First-principles data

compound & symmetry & case & theory & remark & surface energy [J/m²] & experiment \\
\hline
monoclinic bismuth oxide(100) surface & - & 10.8 Å thick layer & r²SCAN+rVV10 & doubtful: it includes the strain energy of another functional's geometry & 0.7 & - \\
orthorhombic LaSO(110) surface & Cmce, #64 & 5.4 Å thick layer & r2SCAN meta-GGA & - & 1.0 & - \\
tetragonal ZrTiO4 (zirconium titanate) & I-4m2, #119 & (100) surface, 5.8 Å thick layer & GGA-PBEsol & - & 0.8 & - \\
tetragonal FeCoMnNi(110) surface & P4mm, #99 & 6.1 Å thick layer & MEAM (force field) & - & 1.8 & - \\
TiPtSi & Pnma & (010) surface, 7.6 Å film & GGA-PBEsol & - & 2.5 & - \\
rhombohedral In4AlSb5(11-20) surface & R3m, #160 & 9.1 Å thick layer & PET-OMat-S (machine-learned potential) & - & 0.4 & - \\
tetragonal CaNi2P2(100) surface & I4/mmm, #139 & 5.8 Å thick layer & r2SCAN meta-GGA & doubtful: it includes the strain energy of another functional's geometry & 1.3 & - \\
gamma-TiCu(101) surface & - & 11.1 Å thick layer & GGA-PBE & - & 2.2 & - \\
tetragonal tungsten disilicide(001) surface & I4/mmm, #139 & 7.8 Å thick layer & GGA-PBEsol & - & 2.7 & - \\
trigonal ScAlN2(11-20) surface & P3m1, #156 & 10.0 Å thick layer & r2SCAN meta-GGA & - & 1.5 & - \\
orthorhombic TiNbGe2(100) surface & Cmmm, #65 & 3.6 Å thick layer & PET-OMAD-S (machine-learned potential) & - & 1.9 & - \\
Na2ThF6 & P-62m & (10-10) surface, 10.4 Å film & r²SCAN+D4 & doubtful: it includes the strain energy of another functional's geometry & 0.4 & - \\
Li2MgZrO4 & I-4m2 & (100) surface, 6.3 Å film & r2SCAN meta-GGA & - & 1.1 & - \\
rhombohedral Li2IrReO6(11-20) surface & R-3, #148 & 7.7 Å thick layer & DFT-LDA & doubtful: it includes the strain energy of another functional's geometry & 1.8 & - \\
rhombohedral Au2In3Sn(11-20) surface & R3m, #160 & 9.3 Å thick layer & GGA-PBEsol & - & 0.7 & - \\
orthorhombic HfNbC2(010) surface & Pmmn, #59 & 9.1 Å thick layer & r2SCAN meta-GGA & doubtful: it includes the strain energy of another functional's geometry & 1.6 & - \\
monoclinic CoPt(001) surface & P2/m, #10 & 12.9 Å thick layer & GGA-PBEsol & - & 2.1 & - \\
orthorhombic MgZn2Te3(100) surface & Imm2, #44 & 10.9 Å thick layer & PET-OMAD-S (machine-learned potential) & - & 0.3 & - \\
rhombohedral In4NP3(11-20) surface & R3m, #160 & 10.2 Å thick layer & GGA-PBEsol & doubtful: it includes the strain energy of another functional's geometry & 0.6 & - \\
trigonal InAlNSb(11-20) surface & P3m1, #156 & 3.9 Å thick layer & GGA-PBEsol & - & 0.2 & - \\
monoclinic Au3Ag(010) surface & C2/m, #12 & 4.3 Å thick layer & PET-OMat-S (machine-learned potential) & - & 0.9 & - \\
trigonal GaAlP2(11-20) surface & P3m1, #156 & 9.6 Å thick layer & r2SCAN meta-GGA & - & 0.9 & - \\
chalcopyrite silver indium selenide(110) surface & - & 12.9 Å thick layer & PET-MAD-S 1.6 (machine-learned potential) & - & 0.3 & - \\
L12 Fe3Pd & Pm-3m & (111) surface, 6.5 Å film & GGA-PBE & - & 1.8 & - \\
hcp rhodium(0001) surface & - & 4.4 Å thick layer & GGA-PBE & - & 1.9 & - \\
MoSi2-type Au2Al & I4/mmm & (110) surface, 9.4 Å film & DFT-LDA & - & 1.0 & - \\
orthorhombic MgZnO2(010) surface & Pmc21, #26 & 17.0 Å thick layer & PW91 & doubtful: it includes the strain energy of another functional's geometry & 0.9 & - \\
IrCuAl4 & R-3m & (11-20) surface, 4.1 Å film & r2SCAN meta-GGA & doubtful: it includes the strain energy of another functional's geometry & 1.5 & - \\
rhombohedral HgIn(11-20) surface & R-3m, #166 & 9.3 Å thick layer & PBE+D3 & doubtful: it includes the strain energy of another functional's geometry & 0.5 & - \\
orthorhombic lithium thiogallate(010) surface & - & 7.9 Å thick layer & DFT-LDA & doubtful: it includes the strain energy of another functional's geometry & 0.6 & - \\
Au & Fm-3m & (111) surface, 12.0 Å film & CHGNet 0.3.0 (machine-learned potential) & - & 0.4 & Au (Fm-3m): mean surface energy = 1.41 J/m² (at melting point, in vacuum, zero creep) \\
tetragonal Fe2CoPd(110) surface & P4/mmm, #123 & 7.6 Å thick layer & PET-OMat-S (machine-learned potential) & - & 2.0 & - \\